With DFT (r2SCAN), we obtain for As substituting for Ge (site 2 of 2) in GeSi6 (#8) (1 in 6) a substitutional energy of 0.62 eV.
Calculations on the (010) M'-yttrium tantalate surface (5.5 Å film) with DFT (PBE) yield an E_vac − E_VBM of 7.63 eV.
Calculations on a neutral N vacancy defect (site 7 of 8) in GeSi2N4 (#6) (28-atom cell) with DFT (LDA) (remark: doubtful) yield a net μ_spin per cell of 0.223 Bohr magnetons and a largest on-site spin moment of 0.035 Bohr magnetons.
Calculations on PtPdSi2 (#99) with DFT (r2SCAN) yield a DOS within ~0.4 eV of EF of 0.206 states/eV per atom.
With DFT (PBEsol), we obtain for a neutral Al vacancy in GaAlO3 (R32) (40-atom cell, from the pure elements) an E_form of 12.22 eV.
Calculations on Tl4O3 (#11) with rev-vdW-DF2 yield a lattice parameter along the a axis of 7.644 Å, a b-axis length of 3.517 Å, a c-axis lattice parameter of 10.99 Å, a crystal density of 10.30 g/cc, an average nearest-neighbor distance ⟨dNN⟩ of 2.382 Å and an angle β between the conventional lattice vectors a and c of 109.1 deg.
With SevenNet-l3i5+D3(BJ) (machine-learned potential), we obtain for Bi2PCl2I (#31) an E_f of -0.62 eV atom⁻¹.
Calculations on a neutral S vacancy in MgSn2SSe2 (P-3m1) (24-atom cell, from the pure elements) with SevenNet-0 (machine-learned potential) yield an E_form of 1.31 eV.
With HSE06@PBE, we obtain for Al2InGaO6 (P-3m1) a calculated smallest direct gap of 4.706 eV.
With DFT (PBEsol), we obtain for the (110) PbSi5 surface (#12) (7.8 Å film) a γ_surf of 0.99 J/m².
With PET-OMat-S+D3(BJ) (machine-learned potential), we obtain for Sn substituting for Bi in Zn2BiNbN4 (#6) (under -0.75% of biaxial strain in the (010) plane (on the ordered crystal's own axes), 1 in 4) a substitutional energy of -0.95 eV.
With DFT (PBEsol), we obtain for Ta2CuAl (Pmmm) (remark: without LO-TO splitting) a highest-frequency Γ mode without LO–TO splitting of 354 cm^-1.
Calculations on Ge substituting for Si (next to 1 Nb, 5 Si, 1 Ta and 3 Ti) in TaNbTiSi6 (#3) (1 in 24) with DFT (PBE) yield a substitutional energy of 0.39 eV.
With rev-vdW-DF2, we obtain for VSnSe4 (#10) an E_f of -0.46 eV atom⁻¹.
Calculations on a 2D sheet of Y2GeI2 (#166) (1 layer) with r2SCAN+rVV10 yield a conduction band minimum below the vacuum level of 4.31 eV.
Calculations on SnHfO3 (#148) with BLYP yield a calculated smallest direct gap of 3.354 eV.
Calculations on CuAl3 (#166) with EAM (force field) yield a mean atomic volume of 14.4 Å^3/atom.
With PET-OMAD-S (machine-learned potential), we obtain for the (0001) surface of C40 NbSi2 (P6222) (10.9 Å film) a γ_surf of 2.13 J/m².
Calculations on a 2D sheet of chromium(III) chloride (CrCl3) with WC yield a conduction band minimum below the vacuum level of 4.96 eV.
Calculations on Ga substituting for Al in B2 NiAl (Pm-3m) (12.5% Ga) with DFT (r2SCAN) yield a DOS within ~0.4 eV of EF of 0.440 states/eV per atom.
When Ba2NiWO6 (Fm-3m) is measured, the ordered moment is 2.3 μB (perovskite, for Ni, neutron diffraction). With DFT (r2SCAN), we obtain for double perovskite barium nickel tungstate a largest on-site spin moment of 1.701 Bohr magnetons.
Calculations on a (110) thin film of MnCoAl2 (about 8 Å thick, with Ga for the outermost Al) with DFT (PBE) yield a work function φ of 4.72 eV.
With DFT (LDA), we obtain for a neutral Al-on-Ca antisite in CaAl2Si2 (P-3m1) (under +1% of biaxial strain in the (0001) plane, 30-atom cell, from the pure elements) (remark: doubtful: it includes the strain energy of another functional's geometry) an E_form of 3.09 eV.
With PBE+D3(BJ), we obtain for SnSi3CGe3 (Amm2) (remark: doubtful: it includes the strain energy of another functional's geometry) an E_f of 0.22 eV atom⁻¹.